First-principles data

| crystal | symmetry | system | functional | remark | result |
|---|---|---|---|---|---|
| Al2O3 on cation-terminated In0.5Ga0.5As(001) | - | Al atom (bonded to 4 O at 1.70 to 1.79 Å; 1.4 Å into the amorphous Al2O3 from the interface) in a stack | HSE06 ΔSCF | atoms' shifts narrowly missed their lab check; one small model of the interface; the alloy is an ordered stand-in; the frozen core made Al's shifts 12% off in test molecules | Al 2p CLS vs. mean BE inside a-Al₂O₃ -0.50 eV |
| Al₀.₂₅Ga₀.₇₅N(0001)–Al₂O₃ interface structure | - | Al atom (bonded to 4 O at 1.74 to 1.83 Å; 3.4 Å from the defect's centre; 1.9 Å into the amorphous Al2O3 from the interface at the N face (000-1) of Al0.25Ga0.75N) at an O vacancy (charge +2; 2.9 Å into the amorphous Al2O3 from the interface at the N face (000-1) of Al0.25Ga0.75N) in a stack | HSE06 ΔSCF | atoms' shifts narrowly missed their lab check; one small model of the interface; the glass has partly ordered; includes a wider rearrangement of the stack; atoms move off their sites; the frozen core made Al's shifts 12% off in test molecules | XPS binding-energy shift of Al 2p from the same atom's defect-free value 1.93 eV |
| corundum (alumina) | - | Ca substitutional on Al (Ca_Al), charge -1, atom: Al with 6 O at 1.90 to 1.93 Å, 2.9 Å from the defect | PBEsol ΔSCF on r²SCAN geometries | such values missed their lab check, which had only other elements | Al 2p binding energy shift with respect to the pristine bulk -0.59 eV |
| diamond cubic Si | Fd-3m | Al on Si's site next to interstitial O, charge +1, atom: Al with 1 O at 1.79 Å and 2 Si at 2.34 Å, part of the defect | r²SCAN ΔSCF | such values missed their lab check, which had only other elements; one k-point can split like atoms by about 0.3 eV | Al 2p core-level binding energy shift relative to substitutional Al on the Si site in charge state -1 2.36 eV; initial-state contribution to the Al 2p core-level shift relative to substitutional Al on the Si site in charge state -1 2.17 eV; final-state relaxation contribution to the Al 2p BE shift (reference: Al on the Si sublattice at charge -1) 0.19 eV |